First-principles data

According to rev-vdW-DF2, cyclo[CH(CH2CH3)CH2CH2CH2CH2] adsorbed on Si-terminated NiSi2(111) (remark: this method missed its lab check) has a surface binding energy of the adsorbate, E$_b$ (negative if bound) of -0.54 eV and a ΔE$_f$ [CH$_4$(g)/H$_2$(g) reference] of 4.10 eV.

According to HSE06-D3//r2SCAN+rVV10, hexafluorobutadiene adsorbed on α-quartz SiO2(0001) with 9.7 geminal silanols per nm² (coverage 0.70 per nm², intact) (remark: the same calculation in r2SCAN+rVV10 missed its lab check) has an adsorption energy, negative when adsorption is favourable of -0.34 eV.

According to RPBE//rev-vdW-DF2, Zn(N(CH3)2)(C2H5) adsorbed on W(110) (remark: the same calculation in rev-vdW-DF2 missed its lab check; some starts fell apart, so it may be short-lived) has a surface binding energy of the adsorbate, E$_b$ (negative if bound) of -1.41 eV and a formation energy (reference phases: Zn(s), CH$_4$(g), NH$_3$(g), H$_2$(g)) of 3.36 eV.

According to rev-vdW-DF2, GaEt3 adsorbed on bare Ti(0001) (coverage 0.84 per nm², intact) (remark: the same calculation in r2SCAN+rVV10 missed its lab check; the program warned about an electronic state; at best metastable, as a reacted form is lower in r2SCAN+rVV10) has an adsorption energy, negative when adsorption is favourable of -2.65 eV.